Au$_4$SnY in P6/mmm, hexagonal / r²SCAN / number of 4d electrons per yttrium atom in filled states 2.2 / occupied Y 4d band center relative to the Fermi level -3.01 eV / number of 5d electrons per gold atom in filled states 9.7 / occupied Au 5d band center relative to the Fermi level -4.48 eV / number of 5s electrons per tin atom in filled states 1.7 / occupied Sn 5s band center relative to the Fermi level -7.08 eV
GaPt$_{12}$Zn$_3$ in P4/mmm, tetragonal / r²SCAN / number of 4p electrons per gallium atom in filled states 2.2 / occupied Ga 4p band center relative to the Fermi level -4.99 eV
AlAsS4 in I-4 / r²SCAN+rVV10 / number of 3p electrons per aluminum atom in filled states 1.6 / number of 4s electrons per arsenic atom in filled states 1.4 / arsenic 4s band centre (filled states only, valence band top at zero) -12.63 eV / number of 4p electrons per arsenic atom in filled states 2.7 / number of 3p electrons per sulfur atom in filled states 4.5 / sulfur 3p band centre (filled states only, valence band top at zero) -2.08 eV
Ge$_3$NiV$_{12}$ in Pmmm, orthorhombic / r²SCAN / number of 3d electrons per vanadium atom in filled states 4.0 / occupied V 3d band center relative to the Fermi level -1.64 eV / number of 3d electrons per nickel atom in filled states 8.7 / occupied Ni 3d band center relative to the Fermi level -2.69 eV / number of 4s electrons per germanium atom in filled states 1.3 / occupied Ge 4s band center relative to the Fermi level -9.75 eV
AuIn$_2$La$_5$ in Pbam, orthorhombic / r²SCAN / number of 5s electrons per indium atom in filled states 1.2 / occupied In 5s band center relative to the Fermi level -5.21 eV / number of 5p electrons per indium atom in filled states 2.2 / occupied In 5p band center relative to the Fermi level -1.19 eV
CuSSe$_2$SnY in Cmcm, orthorhombic / r²SCAN / number of 4p electrons per selenium atom in filled states 4.7 / selenium 4p band centre (filled states only, valence band top at zero) -2.75 eV / number of 3p electrons per sulfur atom in filled states 4.8 / sulfur 3p band centre (filled states only, valence band top at zero) -3.41 eV
BaNiP$_2$Ru in I$\bar{4}$m2, tetragonal / r²SCAN / number of 5p electrons per barium atom in filled states 6.0 / occupied Ba 5p band center relative to the Fermi level -14.12 eV / number of 3d electrons per nickel atom in filled states 8.8 / occupied Ni 3d band center relative to the Fermi level -2.73 eV / number of 4d electrons per ruthenium atom in filled states 7.5 / occupied Ru 4d band center relative to the Fermi level -3.47 eV
zirconium in P6$_3$/mmc, hexagonal / r²SCAN / number of 4d electrons per zirconium atom in filled states 3.1 / occupied Zr 4d band center relative to the Fermi level -1.43 eV
GdPdSi in Pmmn / r²SCAN / number of 3p electrons per silicon atom in filled states 3.0 / occupied Si 3p band center relative to the Fermi level -2.88 eV
Al$_3$Ga$_4$La$_2$Zn in P$\bar{4}$m2, tetragonal / r²SCAN / number of 4s electrons per gallium atom in filled states 1.1 / occupied Ga 4s band center relative to the Fermi level -7.09 eV / number of 4p electrons per gallium atom in filled states 2.4 / occupied Ga 4p band center relative to the Fermi level -3.33 eV / number of 3p electrons per aluminum atom in filled states 2.0 / occupied Al 3p band center relative to the Fermi level -3.95 eV
GeMg$_2$N$_4$Si in Pmn2$_1$, orthorhombic / r²SCAN / number of 4s electrons per germanium atom in filled states 1.0 / germanium 4s band centre (filled states only, valence band top at zero) -10.36 eV / number of 4p electrons per germanium atom in filled states 1.3 / germanium 4p band centre (filled states only, valence band top at zero) -4.30 eV / number of 3p electrons per silicon atom in filled states 1.1 / silicon 3p band centre (filled states only, valence band top at zero) -4.34 eV
CuMnTe$_3$ in P$\bar{1}$, triclinic / r²SCAN / number of 3d electrons per copper atom in filled states 9.7 / occupied Cu 3d band center relative to the Fermi level -2.85 eV / number of 3d electrons per manganese atom in filled states 5.5 / occupied Mn 3d band center relative to the Fermi level -3.30 eV / number of 5s electrons per tellurium atom in filled states 1.9 / occupied Te 5s band center relative to the Fermi level -11.36 eV
AuRhSb$_6$ in C2/m, monoclinic / r²SCAN+rVV10 / number of 4d electrons per rhodium atom in filled states 8.4 / occupied Rh 4d band center relative to the Fermi level -3.28 eV / number of 5d electrons per gold atom in filled states 9.5 / occupied Au 5d band center relative to the Fermi level -5.68 eV / number of 5s electrons per antimony atom in filled states 1.7 / occupied Sb 5s band center relative to the Fermi level -9.76 eV
Ba$_3$GeO in I4/mcm, tetragonal / r²SCAN+rVV10 / number of 2p electrons per oxygen atom in filled states 5.3 / oxygen 2p band centre (filled states only, valence band top at zero) -3.79 eV
Ag$_2$BaS$_2$SiTe$_2$ in C2, monoclinic / r²SCAN+rVV10 / number of 4d electrons per silver atom in filled states 9.9 / silver 4d band centre (filled states only, valence band top at zero) -4.22 eV / number of 5p electrons per barium atom in filled states 6.0 / barium 5p band centre (filled states only, valence band top at zero) -13.53 eV / number of 3p electrons per silicon atom in filled states 2.3 / number of 5s electrons per tellurium atom in filled states 1.8
B$_2$O$_6$Te in P2$_1$/c, monoclinic / r²SCAN / number of 2p electrons per oxygen atom in filled states 4.9 / oxygen 2p band centre (filled states only, valence band top at zero) -2.62 eV